Cd2ClSb (space group R-3m) was studied in r²SCAN, where its density of states within about 0.2 eV of the Fermi energy equals 0.230 states/eV per atom and its Fermi-surface average of vF equals 6.895 10⁵ m/s. Within r²SCAN, AgTi2 (space group I4/mmm) is found to have a density of states within about 0.2 eV of the Fermi energy of 0.628 states/eV per atom and a Fermi-surface average of vF of 3.485 10⁵ m/s. Within WC, silicon-II is found to have a density of states within about 0.2 eV of the Fermi energy of 0.352 states/eV per atom and a Fermi-surface average of vF of 12.81 10⁵ m/s. Within PBE, PRuSc (space group P-62m) (+2% biaxial strain in the (0001) plane, other dimensions held) is found to have a density of states within about 0.2 eV of the Fermi energy of 0.347 states/eV per atom, a total energy per atom referenced to zero strain of 14.34 meV/atom and an average in-plane stress (tensile positive) of 7.550 GPa. Ag2AuSn (space group P3m1) (+0.5% biaxial strain in the (0001) plane) was studied in RPBE (remark: doubtful), where its density of states within about 0.2 eV of the Fermi energy equals 0.333 states/eV per atom. CsCl-type RuTa was studied in PBE, where its density of states within about 0.2 eV of the Fermi energy equals 1.554 states/eV per atom. Within LDA, cupric oxide (space group Cmce) (+2.4% biaxial strain in the (001) plane) is found to have a density of states within about 0.2 eV of the Fermi energy of 0.792 states/eV per atom. Within PBE, Cu2NiAl (space group Fm-3m) is found to have a density of states within about 0.2 eV of the Fermi energy of 0.423 states/eV per atom and a Fermi-surface average of vF of 7.802 10⁵ m/s. B2CoFe2Ni (space group Fmm2) (+0.75% biaxial strain in the (001) plane) was studied in revPBE, where its density of states within about 0.2 eV of the Fermi energy equals 0.911 states/eV per atom, its spin polarisation of the electronic states near the Fermi level equals -35.39 % and its largest on-site spin moment equals 1.838 μB. antimony tetroxide (space group I41/amd) was studied in PBE+D3, where its density of states within about 0.2 eV of the Fermi energy equals 0.231 states/eV per atom and its energy per atom referenced to the C2/c structure equals 205.5 meV/atom. ClNi3PY2 (space group R3m) (+1% uniaxial strain along [0001]) was studied in LDA, where its density of states within about 0.2 eV of the Fermi energy equals 0.509 states/eV per atom. Ag3In (space group P-3m1) (-1.2% biaxial strain in the (0001) plane) was studied in WC, where its density of states within about 0.2 eV of the Fermi energy equals 0.263 states/eV per atom.